DFT results

Formula	Case	Theory	Remark	Result
copper substituted for nickel at the (111) twin boundary in MnP-structured NiSi	substituting for Ni 1.3 Å from the boundary plane, one solute atom per 1.14 nm²	r2SCAN	not checked against measurements	segregation energy from a substitutional site in bulk NiSi (negative if bound) -0.29 eV
Pnma NiSi(010) ∥ bilayer graphene coincidence interface with Cl on an Ni site	one solute atom per 1.13 nm², matched at 4:21 surface cells, rotated by 12.6°, graphene strained by 2.4% and 1%	RPBE+D4	not checked against measurements; an idealized interface, with no sites tried inside the graphene; its dispersion energy is unsure; its electronic state is unsure; the solute relaxes over 1 Å off that site	segregation energy from a substitutional site in bulk NiSi (negative if bound) (most stable site) -5.88 eV
As substituted for Si at the Ta-terminated WC-type TaN(0001) // Pnma NiSi(010) coincidence interface	one solute atom per 1.42 nm², matched at 5:19 surface cells, rotated by 7.4°, TaN strained by 3.5% and -3%	r2SCAN	not checked against measurements; an idealized interface, with no sites tried inside the TaN	segregation energy from a substitutional site in bulk NiSi (negative if bound) (most stable site) -0.29 eV